Computed values

Lu2Ru0.75Ti1.25O7 (Fd-3m), substitutionally disordered alloy by r²SCAN => total spin moment per atom 0.00 μ_B/atom
Re (0001)/1L-ZrS2 junction by r²SCAN+rVV10 => change in E_vac after adding the 2D layer 0.177 eV
ZnInAlO4 (Cmcm), Mg_In defect, in the growth that favours it most by r²SCAN with HSE06 band edges (remark: further charges may be stable) => ΔHf (EF = E_VBM + Eg/2) 0.78 eV
HfPt (Pnma) by r²SCAN => EFG tensor eigenvalue Vzz for Pt 32.3 ×10²¹ V/m², (Vxx − Vyy)/Vzz at the Pt site 0.01
Mg2CdSe3 (Cc) by r²SCAN+rVV10 => one-dimensional r.m.s. amplitude of vibration of magnesium atoms at 298 K 0.127 angstrom, one-dimensional r.m.s. amplitude of vibration of cadmium atoms at 298 K 0.138 angstrom, one-dimensional r.m.s. amplitude of vibration of selenium atoms at 298 K 0.119 angstrom
SrAlOsO6 (P312) by r²SCAN => EFG tensor eigenvalue Vzz for Os -34.8 ×10²¹ V/m², (Vxx − Vyy)/Vzz at the Os site 0.10, Os quadrupolar coupling constant CQ (absolute value) 723 MHz, highest Os NQR frequency 362 MHz
Rh2(SO4)3 (R-3), at 600 K by r²SCAN => Λ_median of heat-carrying phonons 6.7 nm, median relaxation time τ of the heat carriers 2.4 ps
BaZn2O3 (Immm), Ba on Zn's site, in the growth that favours it most by r²SCAN with HSE06 band edges (remark: further charges may be stable) => energy of formation for net charge 0 with the electron chemical potential at the VBM 2.89 eV